{"compound": "Si(100)-(2×1), with one H on each dimer atom", "system": "etch step (*Ge)2(*SiH)SiH + H2O2(g) → (*Ge)(*SiH)SiH(OH) + *Ge(OH) (H2O2 breaking the Si-Ge back bond; Ge in place of two of the site's Si neighbours), 1.18 nm² cell", "method": "HSE06-D3(BJ)//r2SCAN+rVV10 with a ωB97M-V cluster correction", "remark": "not checked against measurements", "E_ads before reaction (negative = bound) [eV]": -0.26, "reaction energy relative to the separated reactants [eV]": -3.51}
{"compound": "H-covered (0001) surface of GaN", "system": "reaction GaCl(g) + H* → GaHCl* (insertion in a surface bond) at a surface Ga atom, fractional H surface coverage 0.75, slab supercell with 1.05 nm² surface area per side", "method": "HSE06-D3(BJ)//r2SCAN+rVV10", "remark": "not checked against measurements", "E_ads before reaction (negative = bound) [eV]": -1.99, "reaction energy from separated reactants to product [eV]": -1.91}
{"compound": "low-cristobalite SiO2(101) with 4.9 single silanol groups per square nanometre", "system": "reaction O-HfCl3* + N2H4 → O-HfCl2(NHNH2)* + HCl (co-reactant's ligand exchange; following O-H* + HfCl4 → O-HfCl3* + HCl; the grafted Hf is bonded to one O and one OH of the surface), slab model with a 1.63 nm² lateral cell", "method": "HSE06-D3(BJ)//r2SCAN+rVV10", "remark": "not checked against measurements", "E_ads before reaction (negative = bound) [eV]": -1.38, "E_rxn (separated products vs. separated reactants) [eV]": 0.51, "overall reaction energy at the best site found, separated reactants to separated products [eV]": 0.38, "E_rxn with the gaseous product still adsorbed, relative to the separated reactants [eV]": 0.14, "E_des of the gaseous product [eV]": 0.37}
{"compound": "Si0.5Ge0.5(100)-(2×1) with one H per dimer atom", "system": "etch step (*Ge)2(*GeH)SiH + HF(g) → (*Ge)2SiHF + *GeH2 (HF breaking the Si-Ge dimer bond), Si site, starting bonds (Å): H 1.49, Ge 2.38, Ge 2.39, Ge 2.44, cell 1.22 nm²", "method": "HSE06-D3(BJ)//r2SCAN+rVV10", "remark": "not checked against measurements; one random arrangement of the alloy", "E_ads before reaction (negative = bound) [eV]": -0.19, "reaction energy relative to the separated reactants [eV]": -0.99}
{"compound": "amorphous HfO2 surface with an F coverage of 6.7 nm⁻²", "system": "etch step *HfF5 + HCl(g) → *HfF5-Cl + H (on 1 O) (HCl splitting its H-Cl bond), at a site where one Hf atom starts bonded to F at 1.89, F at 2.06, F at 2.09, F at 2.15, F at 2.16, O at 1.96 Å, 1.19 nm² cell", "method": "HSE06-D3(BJ)//r2SCAN+rVV10", "remark": "not checked against measurements; one patch of a glass that a learned potential made; one site of one small amorphous model; the surface is metastable, as it has a lower form", "E_ads before reaction (negative = bound) [eV]": -0.42, "reaction energy relative to the separated reactants [eV]": -0.31}
{"compound": "bare Au(111) facet", "system": "reaction MoCl5 → MoCl4* + Cl* (dissociative adsorption), slab model with a 1.16 nm² lateral cell", "method": "RPBE//r2SCAN+rVV10", "remark": "not checked against measurements", "E_ads before reaction (negative = bound) [eV]": 0.75, "reaction energy from separated reactants to product [eV]": 1.07, "E_rxn at the most stable site found (product vs. separated reactants) [eV]": 1.05}
{"compound": "4H-SiC(000-1), with one F on each top C atom", "system": "etch step F2(g) → F (near the surface, with no covalent bond to it) + F (on its neighbour Si), with the surface's C-Si parted (the first reaction of F2 near the C-Si back bond of (*Si)3CF), 0.98 nm² cell", "method": "HSE06-D3(BJ)//r2SCAN+rVV10", "remark": "not checked against measurements; on the hexagonally stacked one of this polytype's two terraces", "E_ads before reaction (negative = bound) [eV]": -0.05}
{"compound": "unpassivated β-Si3N4 (10-10) surface", "system": "etch step CHF3(g) → CHF2 (on 1 N) + F (on 1 Si), with the surface's N-Si parted (CHF3 breaking its C-F bond), simulation box with 1.32 nm² in-plane area", "method": "HSE06-D3(BJ)//r2SCAN+rVV10", "remark": "not checked against measurements", "adsorption energy E_ads before reaction (negative = exothermic) [eV]": -0.49, "product energy relative to the separated reactants [eV]": -4.60}